low-density a-InGaZnO$_4$ (ρ = 5.53 g/cm³), Ga atom (bonded to 4 O; 3.26 Å from the defect) at interstitial H (charge -1; as a hydroxyl; nearest metals Zn at 2.4 Å, Zn at 2.5 Å, Zn at 2.7 Å, In at 3.2 Å and Ga at 3.3 Å) by r²SCAN (remark: not checked against measurements; a learned potential made the glass; it may ionize in a larger cell; metals trap two of the electrons, and in HSE06 such forms are almost never as stable as charge +1; includes a lasting rearrangement of the glass; without the cell's charged background, about 0.2 eV higher per unit of positive charge; with the core hole its sign may differ) => initial-state Ga 1s binding energy relative to the average for gallium in the defect-free film -0.16 eV, initial-state Ga 1s core-level binding energy shift relative to the same atom in the defect-free structure -0.30 eV